DFT results

Q: What does r2SCAN+rVV10 give for a substitutional Se impurity at the Ni site (site 2 of 3) in barium nickel oxide Ba6Ni5O15 (#155) (1 in every 5 substituted) (remark: doubtful: it includes the strain energy of another functional's geometry)?
A: The substitutional energy is 0.54 eV.

Q: What does HSE06 give for a substitutional Zr impurity at the Sc site in a sheet of scandium indium sulfide ScInS3 (1 in every 4 substituted)?
A: The calculated largest E_g near the Fermi energy is 2.381 eV and the calculated electronic gap between occupied and empty levels is 0.000 eV.

Task: estimate the SevenNet-0 (machine-learned potential) result for Cu3Ga3S2O4 (#2).
Answer: average volume per atom 13.3 Å³/atom

Q: What does r²SCAN give for the (10-10) surface plane of Ca2Zn3Al intermetallic (#194) (film thickness 9.6 Å)?
A: The surface energy per unit area is 0.81 J m⁻².

Task: estimate the PET-MAD-S 1.6 (machine-learned potential) result for the lanthanum copper phosphide LaCu2P2 (#139).
Answer: isotropic shear modulus μ (Hill approximation) 43.41 GPa, Young's modulus (Voigt–Reuss–Hill average) 111.8 GPa, elastic modulus C11 200.3 GPa, elastic modulus C12 42.04 GPa, elastic modulus C13 63.14 GPa and elastic modulus C33 93.90 GPa

Task: estimate the PBEsol result for the indium aluminum phosphide In2Al3P5 (#5).
Answer: shortest nearest-neighbor distance 2.363 angstrom

Q: What does PBEsol give for the (11-20) surface of Cd3HgS2Te2 (P3m1) (6.5 Å film)?
A: The calculated band gap is 1.59 eV.

Task: estimate the PBEsol result for Mg2Hf3TiO10 (Cm) (remark: doubtful).
Answer: harmonic average of the effective mass of holes over crystal directions 1.048 m_e

Q: What does r²SCAN give for the (100) surface plane of barium indium telluride BaIn2Te4 (#97) (film thickness 16.9 Å)?
A: The surface energy per unit area is 0.20 J m⁻².

Task: estimate the r2SCAN+D3(BJ) result for HfZrTi2S4Se4 (#12) (remark: doubtful: the cell and its end members may not have kept one structure).
Answer: energy of mixing ΔE_mix (reference states: ZrTiS2Se2 and HfTiS2Se2, both in space group P2/m) 0.194 meV/atom

Q: What does LDA give for a neutral Pb vacancy (site 3 of 3) in Pb5Se3Te2 (Immm) (30-atom cell, from the pure elements)?
A: The formation energy is 1.74 eV.

Task: estimate the PBEsol result for the (010) surface plane of cesium rhodium oxide Cs4RhO4 (#12) (film thickness 9.9 Å).
Answer: surface energy per unit area 0.44 J m⁻²

Task: estimate the LDA result for InGaAl2S6 (R3).
Answer: polycrystalline longitudinal sound velocity 6.305 km s⁻¹, polycrystalline transverse sound velocity 3.359 km s⁻¹ and θ_D^el 426.1 K

Task: estimate the PBEsol result for a substitutional C impurity at the N site in Ga5NPAs3 (#44) (1 in every 5 substituted).
Answer: substitutional energy 1.99 eV

Q: What does r²SCAN give for a neutral In vacancy in NiAgIn4 (P4/mmm) (24-atom cell)?
A: The average outward displacement of the defect's nearest neighbors is -0.068 angstrom and the maximum host-atom displacement is 0.573 angstrom.

Q: What does HSE06 give for Al7P2As3Sb2 (#160)?
A: The calculated largest E_g near the Fermi energy is 0.935 eV and the calculated electronic gap between occupied and empty levels is 0.935 eV.

Q: What does r²SCAN give for the potassium lead hafnium selenide K2PbHfSe4 (#10)?
A: The a-axis length is 7.461 angstrom, the b is 4.112 angstrom and the lattice constant c is 7.869 angstrom.

Task: estimate the TM result for the (110) surface plane of hafnium antimonide Hf3Sb (#82) (film thickness 15.7 Å).
Answer: density of states within about 0.2 eV of the Fermi energy 0.866 states/eV per atom

Task: estimate the HSEsol+SOC result for the (100) surface plane of hafnium titanium oxide HfTi2O (#65) (film thickness 9.2 Å).
Answer: density of states within about 0.2 eV of the Fermi energy 0.395 states/eV per atom

Q: What does PBEsol give for a substitutional Hg impurity at the Cd site in magnesium cadmium oxide Mg3CdO4 (#31) (1 in every 4 substituted)?
A: The substitutional energy is 1.56 eV.

Q: What does r2SCAN+D3(BJ)-ATM give for a 2D slab of In2Ga4Te3S3 (#8) (2L)?
A: The cleavage energy is 0.26 J m⁻².

Q: What does PBEsol give for a neutral vacant Ti site (site 1 of 3) in hafnium titanium oxide HfTi3O8 (#8) (supercell size: 36 atoms, reference: pure elements)?
A: The formation energy is 15.94 eV.

Q: What does r2SCAN+rVV10 give for neutral antisite Sn on the Ta sublattice in TaSnSSe3 (#156) (calculated in a cell of 24 atoms)?
A: The density of states within about 0.4 eV of the Fermi energy is 0.213 states/eV per atom.

Task: estimate the SevenNet-0 (machine-learned potential) result for TiTaIn2 intermetallic (#123) (remark: without LO-TO splitting).
Answer: highest phonon wavenumber at q = 0 (without LO–TO splitting) 197 cm⁻¹